Calculations on NbB(010) with a Cu(100) overlayer, coincidence cell 2 with r2SCAN+rVV10 yield a work of separation of 3.71 J/m², a shortest interatomic distance across the interface of 2.36 angstrom and a ΔΦ (Cu relative to NbB) of 0.517 eV. Calculations on V3Si on SiGe(110) with r2SCAN with HSE06 band edges yield a barrier height Φ_Bn of 0.590 eV and a barrier height Φ_Bp of 0.444 eV. Calculations on the RuSe2(100)/BaZrO3(100) heterojunction with r2SCAN+rVV10 with HSE06 band edges yield a valence band step from BaZrO3 to RuSe2 of 0.273 eV and a conduction band step from BaZrO3 to RuSe2 of -3.18 eV. With r2SCAN+rVV10 with HSE06 band edges, we obtain for MgCl2/ZrNBr bilayer (remark: this method failed a lab check: barrier for holes) a valence band step from MgCl2 to ZrNBr of 2.20 eV.